compound, system, theory, remark, "energy gained by binding H, relative to interstitial H 5.7 Å into a-Si3N4, for E_F at the Al0.25Ga0.75N conduction-band edge [eV]"
Si₂=N• dangling bond with added H near the polar-face Si3N4/Al0.25Ga0.75N interface, "3.4 Å into amorphous Si3N4 from interface 2 (N face, (000-1), of Al0.25Ga0.75N)", r2SCAN meta-GGA, one site in one model; a lower structure may be missing; the defect moves or rebonds away from this site; not checked against measurements, 0.07